Calculated properties

We ran GGA-PBE on dihafnium silicide (Hf2Si) in I4/mcm, No. 140 and found that its DOS within ~0.4 eV of E_F is 0.433 states/eV per atom. We ran GGA-PBEsol on AlTi3O6 in R3, No. 146 and found that its DOS within ~0.4 eV of E_F is 0.565 states/eV per atom.